tetragonal La3In4Si (lanthanum indium silicide) (I4/mcm) by r²SCAN → interband ε2 (3 eV) 10, interband ε2 (5 eV) 9.5